Simulation summary

At the DFT (r2SCAN) level, La₃Ga (P2₁/m) shows a real part of the dielectric function at 633 nm of -9.7 and an imaginary part of the dielectric function at 633 nm of 26. At the DFT (r2SCAN) level, La₂Ni₄PdP₃ (P4̄m2) shows a real part of the dielectric function at 633 nm of 0.94 and an imaginary part of the dielectric function at 633 nm of 16. At the r2SCAN+rVV10 level, InTi₃Se₆ (P3̄m1) shows a real part of the dielectric function at 633 nm of 1.5 and an imaginary part of the dielectric function at 633 nm of 12. At the DFT (r2SCAN) level, Sc₄Ni₃Ga₁₆ (P4/mmm) shows a real part of the dielectric function at 633 nm of 0.71 and an imaginary part of the dielectric function at 633 nm of 30. According to DFT (r2SCAN), Sc₆MnSb₂ (P6̄2m) has a real part of the dielectric function at 633 nm of 1.8 and an imaginary part of the dielectric function at 633 nm of 14. At the DFT (r2SCAN) level, La2YNi2 (Cmmm) shows a real part of the dielectric function at 633 nm of -4.5 and an imaginary part of the dielectric function at 633 nm of 21. At the DFT (r2SCAN) level, Mg₂PdCu (P4/mmm) shows a real part of the dielectric function at 633 nm of -12 and an imaginary part of the dielectric function at 633 nm of 6.1. At the DFT (r2SCAN) level, Pd₄AuB (C2/c) shows a real part of the dielectric function at 633 nm of -6.8 and an imaginary part of the dielectric function at 633 nm of 18. According to DFT (r2SCAN), cubic Laves phase ZrW₂ has a real part of the dielectric function at 633 nm of 9.8 and an imaginary part of the dielectric function at 633 nm of 33. According to DFT (r2SCAN), Mg₃Ir₈B₆ (Fmmm) has a real part of the dielectric function at 633 nm of 3.2 and an imaginary part of the dielectric function at 633 nm of 19. According to DFT (r2SCAN), Sr2GeN2 (Cmce) has a real part of the dielectric function at 633 nm of 6.7 and an imaginary part of the dielectric function at 633 nm of 1.9. According to DFT (r2SCAN), Ta3C2As (P63/mmc) has a real part of the dielectric function at 633 nm of -7.2 and an imaginary part of the dielectric function at 633 nm of 31. At the DFT (r2SCAN) level, Pd6AgGe (P4/mmm) shows a real part of the dielectric function at 633 nm of -7.8 and an imaginary part of the dielectric function at 633 nm of 20. According to DFT (r2SCAN), YRh4CuGa2 (P4/mmm) has a real part of the dielectric function at 633 nm of 6.7 and an imaginary part of the dielectric function at 633 nm of 23. According to DFT (r2SCAN), CoPtZn₂ (P4/mmm) has a real part of the dielectric function at 633 nm of -8.1 and an imaginary part of the dielectric function at 633 nm of 25. At the DFT (r2SCAN) level, Ca₄Au₃Ga (Pmm2) shows a real part of the dielectric function at 633 nm of -8.2 and an imaginary part of the dielectric function at 633 nm of 8.4.